{"formula": "the reaction Co(CH2CHCH2)(CO)3* → Co(CH2CHCH2)(CO)2* + CO* on Si-terminated CoSi2(111) precovered with 5.4 CH3 per nm²", "case": "1.49 nm² cell", "xc": "optB88-vdW//rev-vdW-DF2", "remark": "the same calculation in rev-vdW-DF2 missed its lab check on clean surfaces' barriers; the surface itself rearranges; only an estimate, as no saddle converged", "intrinsic activation energy of the surface step, from the adsorbed reactant [eV]": 1.12}
{"formula": "loss of one O atom from adsorbed MoO2I to the Mo(110) surface, leaving MoOI* and O*, at an oxygen precoverage of 6.2 atoms per nm²", "case": "cell cross-section 1.12 nm^2", "xc": "RPBE//rev-vdW-DF2", "remark": "the layer rearranges into a higher form than its reference, and a lower one may exist", "intrinsic activation energy of the surface step, from the adsorbed reactant [eV]": 0.28}
{"formula": "the reaction (CH3)2NNH2* → CH3N(CH2)NH2* + H* on Rh(111) precovered with 1.9 (Cp) per nm²", "case": "1.57 nm² cell", "xc": "optB88-vdW//rev-vdW-DF2", "remark": "the same calculation in rev-vdW-DF2 missed its lab check on clean surfaces' barriers", "intrinsic activation energy of the surface step, from the adsorbed reactant [eV]": 0.84}
{"formula": "reaction Ru(C2H5)Cp(CO)2* → Ru(cyclo[CCHCHCHCH])(C2H5)(CO)2* + H* on Ru(0001) precovered with 10.1 O per nm²", "case": "cell cross-section 1.59 nm^2", "xc": "r²SCAN+rVV10//rev-vdW-DF2", "remark": "the same calculation in rev-vdW-DF2 missed its lab check on clean surfaces' barriers", "intrinsic activation energy of the surface step, from the adsorbed reactant [eV]": 1.51}
{"formula": "surface step Al(CH3)3(ads) → Al(CH3)2(ads) + CH3(ads) on Al/Ni-terminated NiAl(110) with a preadsorbed PF3 coverage of 3.2 nm⁻²", "case": "cell cross-section 0.94 nm^2", "xc": "RPBE//rev-vdW-DF2", "remark": "it may split as it lands; the reactant is unbound in this method, so this means little", "intrinsic activation energy of the surface step, from the adsorbed reactant [eV]": 0.12}
{"formula": "cleavage of COH* into CO* and H* on Al/Cu-terminated η2-CuAl(001) (setting with b shortest and a longest)", "xc": "optB88-vdW//rev-vdW-DF2", "remark": "the same calculation in rev-vdW-DF2 missed its lab check", "intrinsic activation energy of the surface step, from the adsorbed reactant [eV]": 0.74}
{"formula": "SiHOCH(CH3)2(ads) → SiOCH(CH3)2(ads) + H(ads) on C54-TiSi2(131) (Si/Ti termination, a < b < c)", "xc": "RPBE//rev-vdW-DF2", "intrinsic activation energy of the surface step, from the adsorbed reactant [eV]": 0.61}
{"formula": "reaction SiH2I2* → SiHI2* + H* on Si-terminated MnP-type RhSi(011) (axes b < a < c) precovered with 4.4 PF3 per nm²", "case": "cell cross-section 1.58 nm^2", "xc": "rev-vdW-DF2", "remark": "this method missed its lab check on clean surfaces' barriers", "intrinsic activation energy of the surface step, from the adsorbed reactant [eV]": 0.85, "reverse activation barrier from the separately adsorbed products [eV]": 1.01, "apparent activation barrier, referenced to the gas-phase reactant [eV]": 0.49}
{"formula": "reaction RuCp2* → Ru(Cp)* + (Cp)* on Al/Ru-terminated RuAl(110)", "xc": "RPBE//rev-vdW-DF2", "remark": "the path may rise further; only an estimate, as no saddle converged; the reactant is unbound in this method, so this means little", "intrinsic activation energy of the surface step, from the adsorbed reactant [eV]": 2.25}
{"formula": "AlCl4* → AlCl3* + Cl* step on the (101) face of Al/Cu-terminated θ-CuAl2", "xc": "optB88-vdW//rev-vdW-DF2", "remark": "the same calculation in rev-vdW-DF2 missed its lab check", "intrinsic activation energy of the surface step, from the adsorbed reactant [eV]": 0.12}
{"formula": "reaction Ir(EtCp)(CO)2* → Ir(cyclo[C(CHCH3)CHCHCHCH])(CO)2* + H* on Ir(111) precovered with 7.4 O per nm²", "case": "cell cross-section 1.61 nm^2", "xc": "r²SCAN+rVV10//rev-vdW-DF2", "remark": "the same calculation in rev-vdW-DF2 missed its lab check on clean surfaces' barriers", "intrinsic activation energy of the surface step, from the adsorbed reactant [eV]": 0.88, "apparent activation barrier, referenced to the gas-phase reactant [eV]": -1.74, "transition-state destabilization relative to the clean surface, both energies referenced to the gas (positive = less stable) [eV]": 1.86}
{"formula": "elementary step SiH2I2* → SiH2I* + I* on the Si termination of Mo3Si(110) at 17.0 nm⁻² O precoverage", "case": "cell cross-section 1.35 nm^2", "xc": "RPBE//rev-vdW-DF2", "remark": "the surface itself rearranges; the layer rearranges into a lower form than its reference; it may split as it lands; the layer has a lower arrangement that the search missed; counts from the reactant's rearranged layer; the top may be too high, as its layer is in a higher form than the reactant's; the search may have missed a lower arrangement of the layer; may include a further rebuilding of the surface; only an estimate, as no saddle converged", "intrinsic activation energy of the surface step, from the adsorbed reactant [eV]": 1.69}
{"formula": "BH2N(C(CH3)(NCH3))(CH3)* → Me-amd* + BH2* on the Cu(111) surface", "case": "Me-amd: N,N'-dimethylacetamidinate", "xc": "r²SCAN+rVV10//rev-vdW-DF2", "remark": "the same calculation in rev-vdW-DF2 missed its lab check; a lower, chelated state may have been missed", "intrinsic activation energy of the surface step, from the adsorbed reactant [eV]": 1.11}
{"formula": "the reaction AlH3(N(CH3)3)* → AlH2(N(CH3)3)* + H* on Al/Co-terminated CoAl(110) precovered with 3.3 PF3 per nm²", "case": "0.91 nm² cell", "xc": "RPBE//rev-vdW-DF2", "intrinsic activation energy of the surface step, from the adsorbed reactant [eV]": 0.03, "apparent activation barrier, referenced to the gas-phase reactant [eV]": -1.96, "transition-state destabilization relative to the clean surface, both energies referenced to the gas (positive = less stable) [eV]": 0.48}
{"formula": "reaction Ni(iPr-amd)* → Ni* + iPr-amd* on Al-terminated Ni2Al3(10-11)", "case": "iPr-amd: N,N'-diisopropylacetamidinate", "xc": "rev-vdW-DF2", "remark": "this method missed its lab check", "intrinsic activation energy of the surface step, from the adsorbed reactant [eV]": 1.05}
{"formula": "HfNI3(ads) → HfI3(ads) + N(ads) on HfN(100) (Hf/N termination)", "xc": "optB88-vdW//rev-vdW-DF2", "remark": "the same calculation in rev-vdW-DF2 missed its lab check; further bonds break past the saddle", "intrinsic activation energy of the surface step, from the adsorbed reactant [eV]": 3.25}